Calculated properties

CsCl-type MgLa | r²SCAN | modulus of rigidity (G) 21 GPa | modulus of elasticity 53 GPa